Simulation summary

r2SCAN+rVV10 run on rutile TiO₂, (100) film strained 50% of the way to the lattice of MoO2, space group Pnnm (remark: not checked against measurements) finished: average bond length at the Ti sites = 1.946 Å, shortest Ti–ligand distance = 1.926 Å, Ti-site ECoN = 5.9, maximum Ti displacement from the ideal position = 0.00 Å, maximum O displacement from the ideal position = 0.05 Å
transition-state theory on rev-vdW-DF2//r2SCAN+rVV10 run on amorphous Ta₂O₅ with 4.7 OH/nm², reaction O-H* + Hf(MeCp)2Me(OMe) → O-Hf(MeCp)2Me* + MeOH (Hf(MeCp)2Me(OMe) = methoxo(methyl)bis(methylcyclopentadienyl)hafnium), 1.27 nm² cell, gas at 10 Pa (remark: this method missed its lab check on sticking probabilities; one patch of a glass that a learned potential made; the adsorbed molecule has a nearly broken bond; the slab has a lower form; with estimated vibrations) finished: lg(k/s⁻¹) for the reaction starting from the adsorbed state, 250 °C = 7.5
HSE06 run on interstitial hydrogen near the interface between amorphous HfO₂ and the underlying amorphous In₃GaZn₂O₈, 3.0 Å into the amorphous In3GaZn2O8 from interface 1, bonded to 1 O at charge +1, bonded to 1 Hf + 1 Zn at charge -1 (remark: one site in one model; its depth differs with its charge) finished: total spin magnetisation in charge state -1 = 0.00 Bohr magnetons, shortest bond length of the H atom, to Zn, charge state -1 = 1.658 Å, intrinsic atomic orbital charge, H atom, q = -1 = -0.47 e
LAK + Boltzmann transport with a constant mean free path run on Ir3Ge7 [Im-3m], r2SCAN structure (remark: the same calculation in r2SCAN missed its lab check; its Fermi surface is small, so slight doping could change this greatly) finished: ordinary R_H at 295 K (low-field limit, negative if electron-like) = 299 ×10⁻¹⁰ m³/C
binary-encounter-Bethe (BEB) theory on Hartree-Fock orbitals with an ωB97M-V threshold run on gaseous C2HCl3, name: trichloroethylene (remark: not checked against measurements) finished: electron energy at the ionization cross section maximum = 74 eV
r²SCAN run on Si (silicon) [No. 227], in shear on (110) along [1-10], other stresses relaxed finished: length of the most stretched Si–Si bond at 38.5% shear strain = 2.391 Å, length of the most stretched Si–Si bond at 42% shear strain = 2.395 Å
RPBE on rescaled r2SCAN geometries run on Os (osmium) [No. 194], Oᵢ, most stable site, O next to 4 Os, O taken from H2O with release of H2 (remark: the same calculation in r2SCAN missed its lab check on heats of solution) finished: energy of solution ΔE_sol (ZPE not included) = 5.26 eV, heat of solution with the ZPE correction calculated in r2SCAN = 5.10 eV
optB88-vdW//r2SCAN+rVV10 run on amorphous SiO₂ with 4.1 OH/nm², reaction O-[C3H9Si]* + Mo(NtBu)2(NMe2)2 → O-Mo(NtBu)2(NMe2)* + [C3H9Si]NMe2 (Mo(NtBu)2(NMe2)2 = bis(tert-butylimido)bis(dimethylamido)molybdenum) at a full inhibitor layer of (dimethylamino)trimethylsilane (bound by SiMe3(NMe2) + H* → SiC3H9* + C2H7N; 2.8 per nm²), 1.45 nm² cell (remark: not checked against measurements; from a constrained structure, not a true saddle; one patch of a glass that a learned potential made; the slab has a lower form) finished: E_TS relative to the separated reactants = 1.47 eV, barrier height measured from the adsorbed state = 2.48 eV
HSE06 run on a-Al₂O₃/a-InGaZnO₄ stack, added N atom (bonded to 1 O at 1.25 Å and 1 Al at 2.00 Å with an angle of 129°; 2.2 Å into the amorphous Al2O3 from the interface) at an O vacancy with added N (charge +3; spin moment 2 μB; 2.2 Å into the amorphous Al2O3 from the interface) in a stack (remark: one small model of the interface; includes a wider rearrangement of the stack; atoms move off their sites) finished: N IAO charge (ground state) = -0.04 e
B2GP-PLYP-D3(BJ)//ωB97X-D3(BJ) run on dissociative electron attachment to gas-phase NbCl₅(CO) yielding NbCl₄(CO)⁻ + Cl (remark: not checked against measurements) finished: E_th (thermochemical, 0 K) = 0.06 eV
ωB97M-V/SMD//B3LYP-D4 run on the aqueous cleavage of the Si-N bond of Si(NH2)2(OH)-NH2 (a cluster model of silicon nitride) by HF with H3O⁺, 3 further explicit waters, etchant at 1 mol/L, its parts already together, associative path (remark: this method missed its lab check) finished: complexation free energy at 25 °C (reactant complex minus separated reactants) = -32.2 kJ/mol, G_rel of the 1st TS (forming Si–F bond, 25 °C, zero at separated reactants) = -21.4 kJ/mol, Gibbs free energy of the intermediate (adduct) relative to the separated reactants at 25 °C = -126.9 kJ/mol, Gibbs energy at 25 °C of the second transition state, where the silicon–nitrogen bond breaks, referenced to infinitely separated reactants = -79.1 kJ/mol, free energy of the product complex with respect to the isolated reactants at 25 °C = -184.1 kJ/mol
r²SCAN run on monoclinic LaPt₂Ge₂ [No. 14], r2SCAN structure, axes b < c < a finished: ⟨v_F⟩ = 5.10 ×10⁵ m/s